## SiTe [Cmc21, no. 36], +1.5% uniaxial deformation along [001]
TASK results
remark: doubtful
electron effective mass: 0.54 electron masses

## ReW2S2Se4 [P3m1]
rev-vdW-DF2 results
volume: 20.5 Å³ per atom

## AgBC4N4 [P-43m], +1.6% biaxial strain in the (001) plane
r²SCAN results
median energy of the optical transitions: 8.193 eV
energy relative to the unstrained cell: 0.095 meV/atom
mean in-plane stress, positive in tension: 0.152 GPa

## Pd2AsTe3 [P-3m1]
GGA-PBEsol results
remark: without LO-TO splitting
highest zone-center phonon: 201 cm⁻¹

## B2 PuS
HSE results
remark: doubtful; without LO-TO splitting
highest zone-center phonon: 157 cm⁻¹

## PdCu4Ga [F-43m]
rMS-RPBEl results
density of states within about 0.2 eV of the Fermi level: 0.343 states/eV per atom

## ZrSnO4 [P-421m]
r²SCAN results
calculated band gap: 3.38 eV

## Pt2Ni [Cmcm, no. 63]
MACE-MPA-0 (machine-learned potential) results
shear modulus (Hill average): 74.26 GPa
Young's modulus (Hill average): 201.6 GPa
Poisson's ratio (Hill average): 0.358
longitudinal speed of sound in a polycrystal: 4.389 km/s
transverse speed of sound in a polycrystal: 2.066 km/s
elastic Debye temperature: 285.4 K